Q: What does r2SCAN give for AuMgAs [P6_3mc]?
A: The density of states within about 0.2 eV of the Fermi energy is 0.128 states/eV per atom.

Task: estimate the optPBE-vdW result for HgNa3F6 [R3] (at 4 GPa) (remark: doubtful: the average over energy may be far from the value at the Fermi level itself, and can even change the other way).
Answer: density of states within about 0.2 eV of the Fermi energy 1.017 states/eV per atom

Task: estimate the r2SCAN+D3(BJ) result for SrAu2ZnGa [I-4m2].
Answer: density of states within about 0.2 eV of the Fermi energy 0.436 states/eV per atom

Task: estimate the LDA result for MnCoPtNi [Pmmm] (-1.5% biaxial strain in the (001) plane).
Answer: density of states within about 0.2 eV of the Fermi energy 1.430 states/eV per atom, mean Fermi speed 2.328 10⁵ m/s, spin polarisation of the electronic states near the Fermi level 12.85 % and highest spin moment of any atom 3.036 μB

Q: What does r2SCAN+rVV10 give for InCrHf2 [P4/mmm] (+0.8% uniaxial strain along [100])?
A: The density of states within about 0.2 eV of the Fermi energy is 0.604 states/eV per atom, the mean Fermi speed is 3.405 10⁵ m/s, the ΔE vs. the undeformed cell is 0.587 meV atom⁻¹ and the uniaxial stress (tension positive) is 1.177 GPa.

Task: estimate the PBEsol result for Sn2Ni5Pt [I4/mmm] (remark: doubtful: the average over energy may be far from the value at the Fermi level itself, and can even change the other way).
Answer: density of states within about 0.2 eV of the Fermi energy 0.558 states/eV per atom

Task: estimate the LDA result for AgPd5S [P4/mmm] (on the lattice of Pd5AgSe) (remark: doubtful).
Answer: density of states within about 0.2 eV of the Fermi energy 0.558 states/eV per atom

Task: estimate the optB88-vdW result for TaYN2 [P6_3/mmc].
Answer: density of states within about 0.2 eV of the Fermi energy 0.037 states/eV per atom

Task: estimate the HSE06 result for Al5AgTaTi [P4/mmm].
Answer: density of states within about 0.2 eV of the Fermi energy 0.499 states/eV per atom

Q: What does MS1 give for VTaCN [P6_3mc]?
A: The density of states within about 0.2 eV of the Fermi energy is 0.401 states/eV per atom.

Task: estimate the PBEsol+SOC result for AlNi3 [Fm-3m].
Answer: density of states within about 0.2 eV of the Fermi energy 0.729 states/eV per atom

Q: What does TPSS give for CaGaSiN [P4/nmm]?
A: The density of states within about 0.2 eV of the Fermi energy is 0.181 states/eV per atom.